Computed values

compound	system	method	remark	E_B for F relative to F_i 5.9 Å into a-GeO2 (E_F at Ge VBM, E_B > 0 bound) [eV]	F passivation (binding) energy vs. interstitial F at 5.9 Å depth in amorphous GeO2, E_F − E_V = E_g/2 in Ge, positive if bound [eV]
Ge dangling bond (backed by three O) after F addition, near the GeO2/Ge(111) interface	5.9 Å into the amorphous GeO2 from interface 2	HSE06	one site in one model; its depth differs with its charge; the site was built around H, so may be tight; a lower structure may be missing; not checked against measurements	2.30	2.30